Calculated properties

| crystal | space group | theory | remark | net magnetization [μB per atom] |
|---|---|---|---|---|
| AlTa4S8 | R3m | r²SCAN | the magnetic order is undecided | 0.1 |